Calculated properties

Na2CdSiSe4 (I-42m), neutral Se interstitial, 32-atom cell, from the pure elements | PET-OMAD-S (machine-learned potential) | energy of formation 1.4 eV
Ti3Nb2Al2C3 (R-3m), neutral C vacancy (next to 3 Nb and 3 Ti), 40-atom cell | DFT (PBEsol) | electronic density of states near the Fermi level (within about 0.4 eV) 0.420 states/eV per atom
Al3In5Sb8 (No. 38), selenium incorporated on the antimony sublattice (SeSb) (site 4 of 6), 1 out of 16 | HSE06 hybrid DFT | theoretical widest DOS gap near the Fermi level E_F 0.588 eV | theoretical HOMO-LUMO gap 0.000 eV
Sn3S4Se2, arsenic incorporated on the selenium sublattice (AsSe) in a sheet, with 16.7% arsenic | r2SCAN meta-GGA | vertical height h between the lowest and highest atoms 3.435 Å | mean dopant–neighbour distance over the 3 closest atoms 2.710 Å | areal strain based on area per atom -0.655 %
Zn6HgMgS4Te4 (No. 6) | r2SCAN meta-GGA (remark: doubtful: it includes the strain energy of another functional's geometry) | energy relative to the composition-weighted average of MgZn3S2Te2 and HgZn3S2Te2 in their R3m forms -1.802 meV per atom
chalcopyrite ZnSnP2 (I-42d), Ta substituting for Sn, 1 in 8 | r2SCAN meta-GGA | theoretical widest DOS gap near the Fermi level E_F 0.573 eV | theoretical HOMO-LUMO gap 0.000 eV [observed: undoped ZnSnP2 (I-42d): band gap 1.66 eV]
AgLaMg (No. 189) | HSE12 | electronic density of states near the Fermi level (within about 0.4 eV) 0.694 states/eV per atom
InPdMg2 (No. 123) | r²SCAN-L | average volume per atom 19 Å³/atom
ZnHgSSe (No. 6), gallium incorporated on the zinc sublattice (GaZn) (site 1 of 3), 1 out of 6 | r2SCAN meta-GGA | lattice constant a 7.112 Å | b-axis length 4.073 Å | c lattice constant 10.20 Å | mean dopant–neighbour distance over the 4 closest atoms 2.433 Å | change in average atomic volume 1.653 %
MoTa(010) surface (No. 12), 9.0 Å thick film | r2SCAN meta-GGA | average nearest-neighbor distance 2.686 Å | geometric slab thickness excluding atomic radii 6.729 Å | shortest interatomic distance 2.648 Å
Sn2Al3CoLa3(10-10) surface (No. 189), 12.8 Å thick film | DFT (PBEsol) | electronic density of states near the Fermi level (within about 0.2 eV) 0.710 states/eV per atom
Mo3WSSe7 (No. 156), neutral vacancy on the selenium sublattice (VSe) (site 2 of 7), calculated in a cell of 36 atoms | GW (G0W0@PBEsol) | theoretical widest DOS gap near the Fermi level E_F 1.004 eV | theoretical HOMO-LUMO gap 1.004 eV